Computed values

## Ga dangling bond (backed by three N) with the Ga replaced by Ge, near the interface of SiO2 on the polar faces of Al0.25Ga0.75N, interface 1: metal-face Al0.25Ga0.75N(0001)/SiO2, 0.6 Å into Al0.25Ga0.75N
HSE06 hybrid DFT results
remark: one site in one model; shallow levels aren't counted; includes a wider rearrangement of the stack
stable charge with the Fermi level at the VBM of Al0.25Ga0.75N: 2 e
stable charge with the Fermi level at the CBM of Al0.25Ga0.75N: 0.00 e

## V_N near the interfaces of Si3N4 on polar-terminated Al0.25Ga0.75N, interface 1: metal-face Al0.25Ga0.75N(0001)/Si3N4, 1.4 Å into Al0.25Ga0.75N
HSE06 hybrid DFT results
remark: one site in one model; shallow levels aren't counted
stable charge with the Fermi level at the VBM of Al0.25Ga0.75N: 3 e
stable charge with the Fermi level at the CBM of Al0.25Ga0.75N: -1 e

## near-interface H_i at the Al0.25Ga0.75N(0001)/Al2O3 interface, z = 2.1 Å into the a-Al2O3 from interface 2, Al0.25Ga0.75N N face (000-1) against amorphous Al2O3, coordination 1 O (q = +1) and 2 Al (q = -1)
HSE06 hybrid DFT results
remark: one site in one model; shallow levels aren't counted; its depth differs with its charge
stable charge with the Fermi level at the VBM of Al0.25Ga0.75N: 1 e
stable charge with the Fermi level at the CBM of Al0.25Ga0.75N: -1 e